Calculated properties

YCu3CrTc3O12 (R-3) by r2SCAN+U, by a search for non-collinear orders => total magnetic moment allowing for noncollinear order 3.44 μB per formula unit
CsTlFe2O4 (P1) by r2SCAN+rVV10, by a search for non-collinear orders => total magnetic moment allowing for noncollinear order 0.00 μB per formula unit
Cu3FeGa4O9 (P-6m2) by r2SCAN+U, by a search for non-collinear orders => total magnetic moment allowing for noncollinear order 0.00 μB per formula unit
ScFeAsTe (P3m1) by r2SCAN, by a search for non-collinear orders => total magnetic moment allowing for noncollinear order 0.00 μB per formula unit
Fe3AlO6 (Ia-3) by r2SCAN+U, by a search for non-collinear orders => total magnetic moment allowing for noncollinear order 0.00 μB per formula unit
Mn3CrO6 (Ia-3) by r2SCAN, by a search for non-collinear orders => total magnetic moment allowing for noncollinear order 0.00 μB per formula unit
K4Sr4PtTi3Ru4O24 (P-43m) by r2SCAN, by a search for non-collinear orders => total magnetic moment allowing for noncollinear order 6.00 μB per formula unit
MnMo2O4 (Fd-3m) by r2SCAN+U, by a search for non-collinear orders => total magnetic moment allowing for noncollinear order 0.00 μB per formula unit
MnCd (Pm-3m) by r2SCAN, by a search for non-collinear orders => total magnetic moment allowing for noncollinear order 2.62 μB per formula unit
Ca2Cu3Mn3Ti2Tc6O24 (R-3) by r2SCAN+U, by a search for non-collinear orders => total magnetic moment allowing for noncollinear order 9.06 μB per formula unit
Sr3Ti2ReO9 (P-3m1) by r2SCAN+U, by a search for non-collinear orders => total magnetic moment allowing for noncollinear order 0.00 μB per formula unit
FeMoO3 (Pnma) by r2SCAN+U, by a search for non-collinear orders => total magnetic moment allowing for noncollinear order 0.00 μB per formula unit